Gallium at the aluminum position (Ga_Al) in InAl₃As₄ (P-43m) (chemically ordered alloy) was studied in r2SCAN meta-GGA, where its Bader charge on Ga for defect charge state q = 0 equals 0.79 e.
The boron–boron complex (B_Si–B_Si) in zircon-type hafnium silicate (charge -1, spin 1/2, about C1 symmetry, nucleus: Si with 4 O at 1.62 to 1.63 Å, 3.21 Å from the atom with the most spin) was studied in PBEsol on HSE06 geometries (remark: this charge is never the stable one; the isotropic part lacks core polarization), where its Fermi-contact hyperfine coupling a for silicon-29 equals 1.57 MHz and its ²⁹Si anisotropic HFCC A_aniso (A∥ = A_iso + 2A_aniso) equals -0.24 MHz.
the aqueous cleavage of the Si-Cl bond of Si(SiH3)3-Cl (a cluster model of silicon after a halogen's etch) by OH⁻ (2 further explicit waters, etchant at 1 mol/L, direct path with no adduct) was studied in ωB97M-V/SMD//B3LYP-D4 (remark: this method missed its lab check), where its E_el(reactant complex) − E_el(separated reactants) equals -24.7 kJ mol⁻¹ and its ΔE_el(separated reactants → product complex) equals -147.8 kJ mol⁻¹.
Hf on Al's site next to a vacancy of N in wurtzite AlN (P63mc) (net spin 0 μB at charge +2 and 1 μB at charge +1) was studied in DD-r2SCAN (remark: the pair isn't bound at some charges; such barriers missed their lab check, and real ones can be far lower), where its Marcus electron-capture barrier, q = +2 equals 2.21 eV, its ΔE_b for hole capture, q = +1 (classical, from potential energy curves along the configuration coordinate) equals 2.46 eV and its ΔE_b for h⁺ capture (Marcus), initial charge state +1 equals 2.11 eV.
Within r2SCAN meta-GGA, H interstitial in 1:1:1 (In:Ga:Sn) amorphous In-Ga-Sn oxide (defect charge -1, hydroxyl bridging Ga and Sn via its O, with bonds of 1.92 and 2.06 Å respectively, H to next O 1.6 Å) (remark: a learned potential made the glass; this method's wavenumbers just missed their lab check) is found to have a harmonic vibrational frequency of the O-H stretch of 3113 1/cm, an O-H bond length of 0.992 Å and a Bader charge on H of 0.64 e.
The zinc–arsenic complex (Zn_Ga–As_Ga) in gallium arsenide (charge +1, atom: As with 4 As at 2.47 to 2.49 Å, part of the defect) was studied in r2SCAN ΔSCF (remark: such values missed their lab check; one k-point can split like atoms by about 0.3 eV), where its initial-state contribution to the As 3d core-level shift relative to the perfect crystal equals 2.39 eV.
Within r2SCAN with semicore states, an O atom (bonded to 2 In and 1 Ga at 1.82 to 2.14 Å) in amorphous 10:1:1 indium-gallium-zinc oxide (sample 5, generated by quenching, no defect introduced) (remark: such values missed their lab check; a learned potential made the glass) is found to have a nuclear quadrupole coupling constant C_Q of ¹⁷O of 3.43 MHz.
The band of the antisymmetric deformation of CH3 bonded to N (12 modes per cell) at the reacting site after the step O-H* + HfCp(NMe2)3 → O-Hf(NMe2)3* + CpH on α-cristobalite SiO₂(101) with a single-silanol density of 4.9 nm⁻² (1.6 nm² per periodic cell) was studied in r2SCAN+rVV10 (remark: such values missed their lab check in r2SCAN+rVV10; the product may have lower forms), where its intensity-weighted harmonic frequency ΣI_iω_i/ΣI_i equals 1479 1/cm and its harmonic wavenumber after deuteration (H → D) equals 1065 1/cm.
Si nitride Si-N scission by H₃PO₄ (Si(NHSiH₃)(NH₂)₂-NH₂ cluster, aqueous phase) (3 additional explicit water molecules, 1 M etchant, associative mechanism) was studied in ωB97M-V/SMD//B3LYP-D4 (remark: this method missed its lab check), where its ΔG(IM2) relative to isolated reactants (adduct, T = 25 °C) equals -16.3 kJ mol⁻¹.
Within HSE06-D3(BJ)//r2SCAN+rVV10 with a ωB97M-V cluster correction, the etch step (*Ge)GeBr3 + HBr(g) → *GeH + GeBr4(g) (HBr breaking the last Ge-Ge back bond; once the site has reacted with 2 HBr) on Ge(100)-(2×1):Br with one Br per dimer atom (A_cell = 1.28 nm²) (remark: r2SCAN+rVV10 missed its lab check on barriers; a barrierless path may exist; a higher saddle may lie on the way; includes the strain of a crowded layer; the saddle covers only a later part of the step) is found to have a reaction barrier measured from the adsorbed initial state of 1.16 eV, a ΔE_TS vs. isolated reactants of 0.96 eV and an overall activation energy (maximum energy rise from any state to any later state, desorption included) of 1.16 eV.
Within LAK on r2SCAN geometries, an O atom (bonded to 3 In and 1 Ga at 1.91 to 2.30 Å) in amorphous In-Ga-Zn oxide (In:Ga:Zn = 2:1:3) (defect-free, quenched sample 6) (remark: such values missed their lab check; a learned potential made the glass) is found to have a nuclear quadrupole coupling constant C_Q of ¹⁷O of 2.89 MHz.
A C atom (bonded to 1 C at 1.51 Å and 3 Si at 1.94 to 1.98 Å; 1.6 Å from the defect's centre; 6.3 Å into the 4H-SiC from the interface at the Si face (0001) of 4H-SiC) at a Si vacancy (charge +2; 5.8 Å into the 4H-SiC from the interface at the Si face (0001) of 4H-SiC) in a stack of SiO₂ on polar 4H-SiC surfaces was studied in HSE06 hybrid DFT (remark: one small model of the interface; atoms move off their sites), where its carbon partial atomic charge (IAO scheme, ground state) equals -0.72 e.
the gas-phase silylation CuI + Si2Cl6 → Cu(SiCl3) + SiCl3I was studied in ωB97M-V//ωB97X-D3(BJ), where its Eckart-barrier tunneling enhancement factor at the highest saddle point at 100 °C equals 1, its Eckart-barrier tunneling enhancement factor at the highest saddle point at 200 °C equals 1, its Eckart-barrier tunneling enhancement factor at the highest saddle point at 300 °C equals 1 and its Eckart-barrier tunneling enhancement factor at the highest saddle point at 400 °C equals 1.
Within r2SCAN+rVV10, a parallel bilayer of WSi2N4 sliding from AbBcBbA BcCaCcB to AbBcBbA CaAbAaC stacking (at -2% biaxial strain, sites lettered from the bottom, anions in capitals) (remark: this method missed its lab check) is found to have a FK-model width of a shear domain boundary of 7.91 nm.
an O vacancy holding one H in amorphous In2O3 (in cells of 150 atoms) (charge +1, with H bonded to In at 1.98 Å, In at 2.08 Å, and 2.61 Å from the nearest O) was studied in r2SCAN meta-GGA (remark: a learned potential made the glass; this method's wavenumbers just missed their lab check), where its ω_max of H (harmonic) equals 1092 1/cm and its Bader charge on H equals -0.49 e.
Within r2SCAN ΔSCF, the gallium–carbon complex (Ga_Hf–C_O) in HZO (Pc) (polar orthorhombic phase, Hf and Zr in alternate (001) planes, charge +3, on the O site with 2 Zr at 2.04 to 2.16 Å and 1 Hf at 2.13 Å, atom: O with 1 C at 1.43 Å, 1 Zr at 2.14 Å and 1 Hf at 2.26 Å, 1.4 Å from the defect) (remark: such values missed their lab check) is found to have an O 1s BE shift referenced to the same crystallographic site in the pristine host of 1.75 eV, an O 1s BE shift referenced to the mean over O sites in the pristine host of 1.97 eV, an initial-state component of the oxygen 1s XPS chemical shift, referenced to the same crystallographic site in the defect-free host of 1.48 eV and a final-state term of the O 1s CLS (referenced to the equivalent site in the defect-free bulk) of 0.27 eV.
Within r2SCAN+rVV10, Ce-substituted Pca2₁ Hf₀.₅Zr₀.₅O₂, 12.5% of cation sites (Hf₁₄Zr₁₄Ce₄O₆₄ SQS (one configuration), (111) film strained biaxially by -2%, collective polarization reversal, anions crossing the cation planes, Pbcm-mediated) is found to have an average displacement of the anions with respect to the cations of 0.717 Å and an average dynamical charge per anion along the switching path of -2.04 e.
S-substituted AlP (F-43m, P-site dopant fraction 6.25%, dopant concentration 1.5×10²¹ cm⁻³) (neutral dopants in a periodic supercell, undoped r2SCAN lattice parameters, without SOC) was studied in r2SCAN meta-GGA (remark: not checked against measurements), where its impurity scattering potential for electrons (rms matrix element times cell volume) at q = 1.15 Å⁻¹ and 0.00 eV from the conduction band edge equals 42 eV Å³.
An O atom (bonded to 2 Ga and 2 Zn; to 2 Ga and 1 Zn without the defect; 2.41 Å from the defect) at an O vacancy (charge +2; the missing O was bonded to 1 Ga and 3 Zn; nearest metals Ga at 2.0 Å, Zn at 2.1 Å, Zn at 2.6 Å, Zn at 2.7 Å and Ga at 3.2 Å) in amorphous Ga-Zn oxide (Ga:Zn = 1:5) was studied in HSE06 on r2SCAN geometries (remark: such values missed their lab check; a learned potential made the glass), where its nuclear quadrupole coupling constant C_Q of ¹⁷O equals -4.23 MHz.
Within ωB97M-V/SMD//B3LYP-D4, the first transition state in the aqueous cleavage of the Si-N bond of Si(CH3)2(NH2)-NHSiH3 (a cluster model of SiCN) by F⁻ with NH4⁺ (3 further explicit waters, etchant at 1 mol/L, its parts already together, associative path; at this point: Si-F forms and H transfer) is found to have a Wiberg bond order between the central Si and the leaving N of 0.49, a central Si atomic charge (IAO) of 1.58 e, a leaving-nitrogen IAO charge of -1.07 e and a WBI(Si–F, forming) of 0.34.
An In atom (with a share of the trapped electrons; neighbours O at 2.28, 2.29, 2.34 and 2.42 Å; H at 2.30 Å; nearest metal Zn at 2.81 Å; 1.68 Å from the defect) at an O vacancy with one H 2.1 Å away (charge -1; as H on metal; the missing O was bonded to 3 In and 1 Zn; the metals nearest to the vacant site are Zn at 1.7 Å, In at 1.7 Å, In at 2.1 Å, In at 2.6 Å and Zn at 3.6 Å) in amorphous In-Ga-Zn oxide (In:Ga:Zn = 2:1:2) was studied in r2SCAN meta-GGA (remark: such values missed their lab check, which had only other elements; a learned potential made the glass; it may ionize in a larger cell; metals trap two of the electrons, and in HSE06 such forms are almost never as stable as charge +1), where its ¹¹⁵In nuclear quadrupole coupling constant (C_Q) equals -232 MHz and its quadrupolar asymmetry equals 0.36.
gaseous ZrBr4 (name: zirconium tetrabromide) was studied in G0W0@ωB97X-D3(BJ)//ωB97X-D3(BJ) (remark: not checked against measurements), where its ionization energy of occupied level 1, counted from the highest, degenerate levels grouped equals 11.0 eV, its ionization energy of occupied level 2, counted from the highest, degenerate levels grouped equals 11.7 eV, its ionization energy of occupied level 3, counted from the highest, degenerate levels grouped equals 12.1 eV, its ionization energy of occupied level 4, counted from the highest, degenerate levels grouped equals 12.5 eV, its ionization energy of occupied level 5, counted from the highest, degenerate levels grouped equals 12.9 eV and its ionization energy of occupied level 6, counted from the highest, degenerate levels grouped equals 23.9 eV.
Bi on Cd's site in zinc-blende CdTe (F-43m) (charge +1, atom: Cd with 4 Te at 2.82 to 2.88 Å, 4.7 Å from the defect) was studied in PBEsol ΔSCF on r2SCAN geometries (remark: such values missed their lab check, which had only other elements), where its Cd 3d core-level shift relative to the perfect crystal equals 0.27 eV.
polar orthorhombic (Pca21) Hf0.5Zr0.5O2 with Eu on 12.5% of the cation sites and compensating vacancies on 3.12% of the O sites (stress-free, one quasi-random Hf14Zr14Eu4O62 cell, lowest unconstrained path found for polarization reversal in 32 formula units) was studied in HSE06 on r2SCAN+rVV10 geometries (remark: 4f levels left out), where its theoretical E_g (at the transition state) equals 5.31 eV.
Within LDA on PBEsol geometries, non-crystalline Cr₃Si (melt-quench structure, spins initialised parallel) (remark: from only one cell; a learned potential made the glass) is found to have an average size of the atomic magnetic moments of 0.00 μB and a maximum on-site moment magnitude of 0.03 μB.
an extra Li atom in amorphous WSi2 (relaxed from the largest voids, mean over sites) was studied in r2SCAN meta-GGA (remark: this method missed its lab check; a learned potential made the glass; single hops understate the barrier to diffusion), where its smallest single-jump activation barrier equals 1.15 eV and its solution energy at the transition state of the lowest-barrier hop (bulk Li reference) equals 0.70 eV.
Within LC-ωPBE-D3(BJ)/SMD//B3LYP-D4 with no outer waters, the aqueous conversion of [Bi(C2H6NO)(C2H8NO)(H2O)4]³⁺ (distorted pentagonal bipyramidal, singlet, ligand bound by 1 alcohol O, 1 alcohol OH and 1 amine N, protonated at amine N and coordinated alcohol O) to [Bi(C2H7NO)2(H2O)5]³⁺ (pentagonal bipyramidal, singlet, ligand bound by 1 alcohol O and 1 amine N, protonated at alcohol O and amine N) (balanced by liquid water; ligand, in any protonation state: ethanolamine) (remark: not checked against measurements) is found to have a standard Gibbs energy change at 25 °C of 33.1 kJ mol⁻¹.
Within PBEsol on HSE06 geometries, the germanium–gallium complex (Ge_Zr–Ga_Zr) in monoclinic zirconium dioxide (P2₁/c) (charge 0, spin 1/2, about C1 symmetry, nucleus: Zr with 7 O at 2.02 to 2.37 Å, 2.37 Å from the atom with the most spin) (remark: a lower, rearranged state exists; the sign means little, as η is near 1) is found to have an e²qQ/h (⁹¹Zr) of -46.6 MHz.
Within r2SCAN on r2SCAN+rVV10 geometries, a surface O atom (bonded to H and Hf, and to Mo of the adsorbate; accepting an H bond from O; 0.1 Å above the adsorbate-free surface's top heavy atom) beside intact adsorbed Mo(NtBu)2(NMe2)2 on hydroxyl-covered monoclinic HfO₂(-111) with OH densities of 2.3 nm⁻² (terminal) and 2.3 nm⁻² (bridging) (0.57 nm⁻² coverage) is found to have a ground-state partial charge on O from Bader analysis of -1.27 e and an O Bader charge (core-hole state, incl. hole charge) of -0.83 e.
Within r2SCAN meta-GGA, the substitutional-interstitial Cu-O pair (Cu on the Ru site) in ruthenium (P6₃/mmc) (96-site cell, d_pair = 2.83 Å, 3 host neighbors in common, CN(O–Ru) = 4) is found to have a d_min(O-Ru) of 1.87 Å.
Within RPBE//rev-vdW-DF2, AlH(CH₃)₂* → AlH(CH₃)* + CH₃* on the (110) face of NiAl, Al/Ni-terminated, with 2.4 Cp nm⁻² preadsorbed (slab cell with a surface area of 1.64 nm²) (remark: this method puts whole depositions too far uphill; the layer rearranges into a higher form than its reference, and a lower one may exist; the search may have missed a lower arrangement of the layer) is found to have a reaction energy at infinite separation of the adsorbed species of 0.40 eV.
one argon atom introduced into the amorphous Ru₅₀Ta₅₀ structure (neglecting quantum-mechanical tunneling, mean for the set of cells) was studied in PBEsol + harmonic transition-state theory on rescaled r2SCAN geometries and vibrations (remark: not checked against measurements; a site's energy may be too low, if the glass itself settled; a most stable site has a host atom moved to another place, and a lower one may have been missed; the chain of hops may not join up in DFT; for H in metallic glasses such barriers are mostly above the measured ones; a learned potential made the glass; may be off by several orders of magnitude), where its base-10 logarithm of the diffusivity in m²/s at 25 °C equals -50.3, its base-10 logarithm of the diffusivity in m²/s at 100 °C equals -41.6 and its base-10 logarithm of the diffusivity in m²/s at 400 °C equals -26.1.